Computed values

HSE06 hybrid DFT predicts that a zirconium-on-hafnium substitution paired with an indium-on-hafnium substitution in baddeleyite-type HfO2 (charge 0, spin 1/2, about C1 symmetry, nucleus: O with 3 Hf at 2.09 to 2.15 Å and 1 O at 2.33 Å, 2.33 Å from the atom with the most spin) has a net p spin on the atom (in its PAW sphere) of 0.256 electrons.